Calculated properties

bare Ir(111), surface Ir atom (bonded to 9 Ir, and to C of the adsorbate; 0.1 Å above the adsorbate-free surface's top heavy atom) beside intact adsorbed CF3COOH, coverage 0.98 per nm² by r2SCAN+rVV10 -> shortest Ir–Ir bond length 2.72 Å, max. Ir-Ir bond distance 2.77 Å, substrate–adsorbate bond distance d(Ir–C) 2.10 Å